Computed values

transition-state theory on r2SCAN+rVV10 run on bare Ru(0001), (ethylcyclopentadienyl)(pyrrolyl)ruthenium adsorbed on a full inhibitor layer of bis(dimethylamino)dimethylsilane (bound by SiMe2(NMe2)2 → SiC6H17N2* + ½ H2; 1.9 per nm²), 1.57 nm² cell (remark: not checked against measurements; it binds more strongly between the inhibitors; rates may be too high at low temperature; with estimated vibrations) finished: Arrhenius activation energy for molecular desorption (250 °C) = 0.65 eV, log10(A_des / s⁻¹) for molecular desorption at 250 °C = 18.0, log10 k_des (k_des in s⁻¹) for desorption of the intact molecule at 150 °C = 10.2, log10 k_des (k_des in s⁻¹) for desorption of the intact molecule at 250 °C = 11.7, log10 k_des (k_des in s⁻¹) for desorption of the intact molecule at 350 °C = 12.7
RPBE//r2SCAN+rVV10 run on Ge(100)-(2×1), with one H on each dimer atom, etch step (*Ge)2(*GeH)GeH + HF(g) → (*Ge)2GeHF + *GeH2 (HF breaking the Ge-Ge dimer bond), 1.28 nm² cell (remark: r2SCAN+rVV10 missed its lab check on barriers) finished: intrinsic activation barrier (referenced to the adsorbed reactants) = 1.31 eV, ΔE‡ measured from the separated reactants = 1.33 eV, reverse barrier = 1.31 eV
r2SCAN + SOC run on Lu5Pb3 (P63/mcm), r2SCAN structure finished: Sharvin conductance per unit area through the (0001) plane = 0.207 ×10¹⁵ S/m², Sharvin conductance per unit area through the (10-10) plane = 0.139 ×10¹⁵ S/m², Sharvin conductance per unit area through the (11-20) plane = 0.142 ×10¹⁵ S/m², Sharvin conductance per unit area through the (10-11) plane = 0.186 ×10¹⁵ S/m²
LAK on r2SCAN geometries run on amorphous indium zinc oxide with an atomic In:Zn ratio of 1:1, In atom (bonded to 5 O and 1 H; to 6 O without the defect; 1.86 Å from the defect) at an O vacancy holding two H (charge 0; as two H on metals; the missing O was bonded to 3 In and 1 Zn; nearest metals Zn at 1.9 Å, In at 2.1 Å, In at 2.2 Å, In at 2.7 Å and Zn at 3.2 Å) (remark: such values missed their lab check, which had only other elements; a learned potential made the glass) finished: ¹¹⁵In nuclear quadrupole coupling constant (C_Q) = 211 MHz
r2SCAN-D4/SMD//B3LYP-D4 run on aqueous cleavage of the Si-C bond of Si(OH)3-CH=CH2 (a cluster model of a low-k film, as made or after a plasma) by water, adduct-free direct route in pure H₂O, 3 explicit waters in addition to the reactants (remark: this method missed its lab check; a lower path may exist) finished: ΔG‡ at 25 °C (maximum rise in G from the reactants or any prior minimum) = 141.1 kJ/mol, log10 of the reaction rate per bond in 1/s from the Eyring equation for pure water at 25 °C = -11.9
DFT (r2SCAN) run on Ni substituting for Al at the (101)[010] symmetric tilt grain boundary in θ-CuAl2, most stable site, one solute atom per 0.92 nm² (remark: a lower structure of the clean boundary exists) finished: distance from the Ni solute to the nearest Al atom = 2.37 Å, distance from the Ni solute to the nearest Cu atom = 2.51 Å, Bader charge on the Ni solute atom = -2.05 e, Voronoi atomic volume of segregated Ni = 12.8 Å^3
DFT (r2SCAN) run on F at the Σ9 (114)[1-10] symmetric tilt grain boundary in fcc Ir, substituting for Ir 0.2 Å from the boundary plane, one solute atom per 1.25 nm² (remark: this method missed its lab check) finished: E_seg relative to a substitutional site in bulk Ir (negative if bound) = -1.41 eV
HSE06 on r2SCAN+rVV10 geometries run on free-standing rutile (P42/mnm) GeO₂(100) slab with 6 cation layers, before adsorption (remark: not checked against measurements) finished: surface energy (mean of both faces) = 1.0 J/m2, energy relative to bulk rutile (P42/mnm) = 272.7 meV per cation, magnitude of the vacuum-level offset between the two faces = 0.00 eV
B2GP-PLYP-D3(BJ)//ωB97X-D3(BJ) run on gas-phase ion-pair formation e⁻ + ZnEt(NEt2) → ZnEt⁻ + NEt2⁺ (rearranged) + e⁻ (remark: not checked against measurements) finished: thermochemical reaction threshold ΔE(0 K) = 7.38 eV
r2SCAN molecular dynamics run on bare Mo(110) surface, one impact of a neutral 5 eV F atom, normal incidence, aimed 0.1 Å from the topmost Mo atom, impact parameters 0.10 Å to top-layer Mo and 1.47 Å to Mo lying 2.1 Å below the top, slab temperature 0 K, depth measured from the topmost host atom (negative above it) (remark: the total energy wasn't well conserved; one trajectory, not a mean) finished: change in potential energy ΔU at t = 75.1 fs = 2.01 eV
rev-vdW-DF2//r2SCAN+rVV10 run on reconstructed bare β-Ga₂O₃(010) after substitution of Cl for O (7.3 O sites per nm², 2 Cl per site), surface area of 1.37 nm² per cell (remark: a rebuilt layer, which a real surface needn't reach) finished: ΔV_vac relative to the unmodified surface, referenced to the bulk-like potential in the slab interior = 0.48 eV
optB88-vdW on rev-vdW-DF2 geometries run on bare m-HfO₂(-111) surface, ordered monolayer of the phosphonic acid C12H27O3P (R-PO(OH)2 → RPO3H* + H*, R = dodecyl, H* on a surface anion), packing density 2.29 molecules/nm², 1 per supercell (remark: this kind of calculation missed its lab check; such changes were mostly too negative; protons moved, so the layer isn't quite the equation's product) finished: vacuum level shift ΔE_vac on coating, excluding band bending = -1.30 eV
HSE06 on r2SCAN geometries run on amorphous InGaZnO4, Zn atom (bonded to 4 O at 1.89 to 2.14 Å), defect-free, quenched sample 6 (remark: such values missed their lab check; a learned potential made the glass) finished: ⁶⁷Zn NQCC (C_Q) = 20.7 MHz
transition-state theory on HSE06-D3(BJ)//r2SCAN+rVV10 run on amorphous WO₃ with 4.1 OH/nm² (model of the native oxide on W), reaction Ru(C6H6)(chd) → Ru(C6H6)* + chd (Ru(C6H6)(chd) = (benzene)(1,3-cyclohexadiene)ruthenium), in-plane cell area 1.46 nm², pressure of the gas 10 Pa (remark: r2SCAN+rVV10 missed its lab check on sticking probabilities; a lower path may exist; from a constrained structure, not a true saddle; its electronic state is in doubt; may be too low, as electrons probably enter the slab's coarsely sampled conduction band; one patch of a glass that a learned potential made; with estimated vibrations) finished: log10 of the net rate per site in s⁻¹ at 150 °C, ignoring competing reactions = -9.6, log10 of the net rate per site in s⁻¹ at 250 °C, ignoring competing reactions = -8.1, log10 of the net rate per site in s⁻¹ at 350 °C, ignoring competing reactions = -7.0, log10 of the net rate per site in s⁻¹ at 450 °C, ignoring competing reactions = -6.2
DFT (r2SCAN) run on NbAs (I4₁md, No. 109), free-standing 0.96 nm diameter [110] nanowire, 20 atoms per unit cell, composition Nb₁₀As₁₀ (remark: not checked against measurements; partly reconstructed from the ideal cut) finished: formation energy per atom relative to the parent bulk crystal at 0 K = 0.828 eV atom⁻¹, excess energy normalized by the nominal surface area at 0 K = 1.79 J/m2
DD-PBE0 run on diffusion of the Al vacancy in bulk corundum Al2O3, charge -3 (remark: not checked against measurements; no finite-size charge correction) finished: Em = 2.24 eV
ωB97M-V//ωB97X-D3(BJ) run on gaseous WClBr3, name: tribromochlorotungsten finished: spin multiplicity of the ground state = 3
ωB97M(2)//PBE0-D3(BJ) run on gas-phase reaction [ZnMeF]2 → 2 ZnMeF (remark: not checked against measurements) finished: dissociation enthalpy (T = 298 K) = 111.0 kJ/mol
r2SCAN with semicore states run on amorphous indium zinc oxide with an atomic In:Zn ratio of 1:3, O atom (bonded to 1 In and 3 Zn at 1.99 to 2.17 Å), sample 3, generated by quenching, no defect introduced (remark: such values missed their lab check; a learned potential made the glass) finished: nuclear quadrupole coupling constant C_Q of ¹⁷O = -2.49 MHz
rev-vdW-DF2 run on gaseous ZrC10H30N6Si, the monomer of Zr2(C6H18N4Si)2(NMe2)4 (C6H18N4Si has SMILES CN(C)[Si]([N-2])(N(C)C)N(C)C), from the crystal with space group C2/c, 2 formula units per primitive cell finished: μ = 3.63 D, lowest harmonic vibrational frequency = 18 1/cm
ωB97M-V/C-PCM//B3LYP-D4 run on aqueous cleavage of the Al-N bond of [Al(OH)3-NH2]⁻ (a cluster model of AlN in an alkali) by HF with H3O⁺, extra explicit H2O: 3, etchant: 1 mol/L, preassociated, pathway: metal binds incoming ligand first (remark: this method missed its lab check; the metal has fewer neighbors than in many solids, so may react far more easily than its film; the metal may hold too few waters; ωB97M-V's barriers on metals are below measured ones) finished: ΔG‡ at 25 °C (maximum rise in G from the reactants or any prior minimum) = 23.6 kJ/mol, log10(k_Eyring/s⁻¹) per bond at 25 °C with 1 mol/L pre-associated etchant = 8.7
ωB97M-V//ωB97X-D3(BJ) run on gaseous AlBrI2, name: bromodiiodoaluminium finished: first vertical ionization energy = 9.85 eV, adiabatic ionization potential = 9.50 eV
DFT (r2SCAN) run on O vacancy with added Cl near the amorphous Al₂O₃/amorphous InGaZnO₄ interface, distance from interface 1 into the amorphous InGaZnO₄: 2.4 Å (remark: one site in one model; a nearby site is lower; a lower state of another sort isn't counted; a lower structure may be missing; not checked against measurements) finished: binding energy of Cl relative to a free Cl atom (positive if bound), Fermi level at the VBM of amorphous InGaZnO₄ = 2.05 eV, binding energy Eb referenced to an isolated Cl atom, positive for a bound state, for the Fermi level at the middle of the amorphous InGaZnO₄ band gap = 2.81 eV, Cl binding energy with EF at the conduction band edge of a-InGaZnO₄ (free-atom reference, positive = bound) = 3.56 eV
HSE06 on r2SCAN+rVV10 geometries run on polar orthorhombic (Pca21) HfO2 with La on 6.25% of the cation sites and compensating vacancies on 1.56% of the O sites, stress-free, one quasi-random Hf30La2O63 cell, lowest unconstrained path found for polarization reversal in 32 formula units finished: calculated energy band gap (at the transition state) = 5.2 eV